Cr2MoSi [Ama2, No. 40] by DFT-r2SCAN (remark: doubtful) -> energy of mixing from Mo3Si and Cr3Si in the Pm-3n structure 58.60 meV/atom